Simulation summary

orthorhombic SrGeSn2O6 (space group Imm2, orthorhombic); DFT (PBEsol); density ρ: 6.303 g/cm3; mean NN distance: 2.093 Å; length of lattice vector a: 5.629 Å; length of lattice vector b: 7.840 Å; length of lattice vector c: 5.895 Å; mean distance d_avg of the 5 nearest atoms from the Ge site: 2.315 Å
orthorhombic ordered CsLi2P0.5Sb0.5 (space group Pmm2, orthorhombic); hybrid DFT (HSE06); density ρ: 3.265 g/cm3; mean NN distance: 2.794 Å; length of lattice vector a: 4.570 Å; length of lattice vector b: 7.237 Å; length of lattice vector c: 6.862 Å; mean distance d_avg of the 6 nearest atoms from the P site: 2.580 Å
orthorhombic Hf2MoTiN2 (space group Amm2, orthorhombic); DFT (r2SCAN); density ρ: 10.67 g/cm3; mean NN distance: 2.096 Å; length of lattice vector a: 3.160 Å; length of lattice vector b: 7.482 Å; length of lattice vector c: 6.962 Å; mean distance d_avg of the 3 nearest atoms from the Mo site: 2.142 Å
trigonal Sn3WS6Se2 (space group P3m1, trigonal); r2SCAN+rVV10; density ρ: 5.431 g/cm3; mean NN distance: 2.552 Å; length of lattice vector a: 3.602 Å; length of lattice vector c: 24.22 Å; mean distance d_avg of the 6 nearest atoms from the W site: 2.530 Å
KC (space group Immm); hybrid DFT (HSE06); density ρ: 1.605 g/cm3; mean NN distance: 2.131 Å; length of lattice vector a: 4.783 Å; length of lattice vector b: 6.028 Å; length of lattice vector c: 7.338 Å; mean distance d_avg of the 6 nearest atoms from the K site: 3.057 Å; vs experimental value: KC (I41/acd): density = 1.62 g/cm³ (X-ray)
orthorhombic TlVTe3 (space group C2221, orthorhombic); DFT (PBEsol); density ρ: 7.611 g/cm3; mean NN distance: 2.736 Å; length of lattice vector a: 7.322 Å; length of lattice vector b: 12.89 Å; length of lattice vector c: 5.902 Å; mean distance d_avg of the 12 nearest atoms from the Tl site: 3.660 Å
Pd2NiGe4 (space group R-3m); DFT (r2SCAN); density ρ: 8.130 g/cm3; mean NN distance: 2.487 Å; length of lattice vector a: 3.859 Å; length of lattice vector c: 26.71 Å; mean first-shell distance at the Ge site: 2.592 Å
RbAlC2O6 (space group R-3); DFT (r2SCAN); density ρ: 3.169 g/cm3; mean NN distance: 1.505 Å; length of lattice vector a: 4.725 Å; length of lattice vector c: 18.90 Å; mean distance d_avg of the 6 nearest atoms from the Rb site: 2.859 Å
Cs2SrSn2Se3S (space group Cm); hybrid DFT (HSE06); density ρ: 4.513 g/cm3; mean NN distance: 2.886 Å; length of lattice vector a: 18.40 Å; length of lattice vector b: 4.251 Å; length of lattice vector c: 9.081 Å; lattice parameter β (conventional cell): 117.0 °
hexagonal WTaRh6 (space group P-6m2, hexagonal); DFT (r2SCAN); density ρ: 14.34 g/cm3; mean NN distance: 2.696 Å; length of lattice vector a: 5.481 Å; length of lattice vector c: 4.373 Å; mean distance d_avg of the 12 nearest atoms from the Ta site: 2.727 Å
orthorhombic diphosphorus trisulfide (space group Pnma, orthorhombic); rVV10; density ρ: 2.483 g/cm3; mean NN distance: 2.176 Å; length of lattice vector a: 11.04 Å; length of lattice vector b: 3.416 Å; length of lattice vector c: 11.22 Å; mean first-shell distance at the P site: 2.360 Å
trigonal Hf2SnPtSe8 (space group P3m1, trigonal); r2SCAN+rVV10; density ρ: 7.332 g/cm3; mean NN distance: 2.639 Å; length of lattice vector a: 3.757 Å; length of lattice vector c: 24.13 Å; mean distance d_avg of the 3 nearest atoms from the Se site: 2.639 Å
tetragonal FrCs2ScF6 (space group I4/m, tetragonal); DFT (r2SCAN); density ρ: 4.792 g/cm3; mean NN distance: 2.316 Å; length of lattice vector a: 6.717 Å; length of lattice vector c: 9.951 Å; average distance d_avg from Fr to the 6 nearest atoms: 2.954 Å; average distance d_avg from Cs to the 6 nearest atoms: 3.142 Å
GeSSe (space group Pmn21); r2SCAN+D3(BJ); density ρ: 4.766 g/cm3; mean NN distance: 2.441 Å; length of lattice vector a: 3.508 Å; length of lattice vector b: 6.052 Å; length of lattice vector c: 12.06 Å; mean distance d_avg of the 6 nearest atoms from the Ge site: 2.479 Å; vs experimental value: GeSSe (β): density = 3.6 g/cm³ (phase obtained by shock compression)
monoclinic Mg2Nb2O7 (space group C2/m, monoclinic); DFT (r2SCAN); density ρ: 3.876 g/cm3; mean NN distance: 1.887 Å; length of lattice vector a: 6.596 Å; length of lattice vector b: 8.725 Å; length of lattice vector c: 5.274 Å; lattice parameter β (conventional cell): 102.1 °
tetragonal Ba2TlVO6 (space group I4/m, tetragonal); DFT (PBEsol); density ρ: 7.556 g/cm3; mean NN distance: 2.093 Å; length of lattice vector a: 5.780 Å; length of lattice vector c: 8.235 Å; mean distance d_avg of the 6 nearest atoms from the V site: 1.879 Å
Cu3Au-type NbIr3, uniaxial [110] strain of +3%; DFT (r2SCAN); density ρ: 18.45 g/cm3; mean NN distance: 2.751 Å; smallest first-neighbour distance of iridium: 2.751 Å; maximum first-shell Ir–neighbour separation r_max: 2.840 Å; mean lateral strain ε_lat: -0.656 %; vs experimental value: unstrained NbIr3 (L12, Pm-3m): density = 18.8 g/cm³
rhombohedral ordered Sn1.5Si0.5C3 (space group R3m, rhombohedral); DFT (r2SCAN); density ρ: 5.764 g/cm3; mean NN distance: 1.809 Å; length of lattice vector a: 3.329 Å; length of lattice vector c: 41.10 Å; mean distance d_avg of the 4 nearest atoms from the C site: 1.965 Å
monoclinic ScSbS2 (space group C2/c, monoclinic); DFT (r2SCAN); density ρ: 4.022 g/cm3; mean NN distance: 2.577 Å; length of lattice vector a: 16.57 Å; length of lattice vector b: 3.627 Å; length of lattice vector c: 6.397 Å; lattice parameter β (conventional cell): 97.43 °
rhombohedral Hg7S6Se (space group R3m, rhombohedral); DFT (r2SCAN); density ρ: 7.492 g/cm3; mean NN distance: 2.572 Å; length of lattice vector a: 4.216 Å; length of lattice vector c: 72.38 Å; mean distance d_avg of the 4 nearest atoms from the Hg site: 2.583 Å
orthorhombic calcium telluride (space group Pmmn, orthorhombic); DFT (r2SCAN); density ρ: 2.948 g/cm3; mean NN distance: 3.052 Å; length of lattice vector a: 5.092 Å; length of lattice vector b: 15.94 Å; length of lattice vector c: 6.984 Å; mean distance d_avg of the 4 nearest atoms from the Ca site: 3.065 Å; vs experimental value: CaTe (B1, Fm-3m): density = 4.33 g/cm³
orthorhombic ordered YFe2Sn0.5Si1.5 (space group Amm2, orthorhombic); DFT (r2SCAN); density ρ: 5.940 g/cm3; mean NN distance: 2.539 Å; length of lattice vector a: 5.631 Å; length of lattice vector b: 5.603 Å; length of lattice vector c: 10.71 Å; mean distance d_avg of the 6 nearest atoms from the Fe site: 2.472 Å
monoclinic ScGaSe2O6F2 (space group Pm, monoclinic); DFT (r2SCAN); density ρ: 4.177 g/cm3; mean NN distance: 1.792 Å; length of lattice vector a: 3.991 Å; length of lattice vector b: 6.477 Å; length of lattice vector c: 6.256 Å; lattice parameter β (conventional cell): 91.80 °
La4Ga2Si5Ge (space group C2); DFT (r2SCAN); density ρ: 5.596 g/cm3; mean NN distance: 2.628 Å; length of lattice vector a: 6.200 Å; length of lattice vector b: 14.03 Å; length of lattice vector c: 6.199 Å; lattice parameter β (conventional cell): 91.40 °
orthorhombic GeSi2 (space group Fddd, orthorhombic); DFT (PBEsol); density ρ: 4.465 g/cm3; mean NN distance: 2.590 Å; length of lattice vector a: 5.259 Å; length of lattice vector b: 7.950 Å; length of lattice vector c: 9.165 Å; mean distance d_avg of the 10 nearest atoms from the Ge site: 2.805 Å
VMoP2 (space group Pmc21), 2 + 2 superlattice; DFT (r2SCAN); density ρ: 6.268 g/cm3; mean NN distance: 2.402 Å; length of lattice vector a: 3.154 Å; length of lattice vector b: 6.366 Å; length of lattice vector c: 5.511 Å; average distance d_avg from Mo to the 6 nearest atoms: 2.448 Å
tetragonal Nb2Ni (space group I4/mcm, tetragonal); DFT (r2SCAN); density ρ: 8.689 g/cm3; mean NN distance: 2.565 Å; length of lattice vector a: 6.204 Å; length of lattice vector c: 4.856 Å; mean distance d_avg of the 15 nearest atoms from the Nb site: 2.990 Å
tetragonal TiNbMoSi5 (space group P4/mmm, tetragonal); DFT (r2SCAN); density ρ: 5.445 g/cm3; mean NN distance: 2.706 Å; length of lattice vector a: 3.919 Å; length of lattice vector c: 7.491 Å; mean distance d_avg of the 12 nearest atoms from the Si site: 2.732 Å
rhombohedral K2LaTlI6 (space group R3, rhombohedral); DFT (r2SCAN); density ρ: 3.953 g/cm3; mean NN distance: 3.279 Å; length of lattice vector a: 8.712 Å; length of lattice vector c: 22.68 Å; mean distance d_avg of the 6 nearest atoms from the La site: 3.189 Å
tetragonal ordered KLiSe0.25S0.75 (space group I4mm, tetragonal); DFT (PBEsol); density ρ: 2.288 g/cm3; mean NN distance: 2.742 Å; length of lattice vector a: 6.110 Å; length of lattice vector c: 13.97 Å; average distance d_avg from Se to the 4 nearest atoms: 2.604 Å; average distance d_avg from S to the 4 nearest atoms: 2.509 Å
monoclinic LuBiO4 (space group C2/c, monoclinic); DFT (r2SCAN); density ρ: 9.748 g/cm3; mean NN distance: 2.082 Å; length of lattice vector a: 7.170 Å; length of lattice vector b: 10.98 Å; length of lattice vector c: 5.202 Å; lattice parameter β (conventional cell): 131.8 °
Ba2Pt3Ga (space group Pmm2); DFT (PBEsol); density ρ: 10.16 g/cm3; mean NN distance: 2.750 Å; length of lattice vector a: 4.279 Å; length of lattice vector b: 4.527 Å; length of lattice vector c: 7.839 Å; mean distance d_avg of the 3 nearest atoms from the Pt site: 2.576 Å